Simulation summary

Calculations on Ag6ZnIn2 (P42/mnm, No. 136) with r2SCAN meta-GGA yield a real part of the dielectric constant at a wavelength of 633 nm of -18 and an ε″(633 nm) of 11.

Calculations on TiMo3N4 (Pm-3m, No. 221) with r2SCAN meta-GGA yield an absorptive part of the interband relative permittivity at 0.5 eV of 97, an absorptive part of the interband relative permittivity at 0.75 eV of 47, an absorptive part of the interband relative permittivity at 1 eV of 59, an absorptive part of the interband relative permittivity at 1.25 eV of 53, an absorptive part of the interband relative permittivity at 1.5 eV of 42 and an absorptive part of the interband relative permittivity at 2 eV of 17.